Computed values

Compound & Symmetry & Case & Theory & Result \\
\hline
BiCs$_{3}$SbBr$_{9}$ & P3m1, no. 156 & +2.4% axial strain in the [1$\bar{1}$00] direction & DFT-PBE & hole mass (harmonic mean over directions) 1.340 m_e; energy relative to the unstrained cell 0.650 meV/atom; uniaxial stress, positive in tension 0.229 GPa \\
GeSb$_{2}$SeTe$_{3}$ & - & two-dimensional structure, +1% uniaxial strain along the shortest lattice vector & GLLB-SC & hole mass (harmonic mean over directions) 0.270 m_e \\
ScLuO$_{2}$Br$_{2}$ & P4mm, no. 99 & - & DFT-PBEsol & hole mass (harmonic mean over directions) 0.879 m_e \\
SnSiO4 & Cmmm & +1.5% biaxial strain in the (010) plane, other dimensions held & DFT-PBEsol & hole mass (harmonic mean over directions) 1.357 m_e \\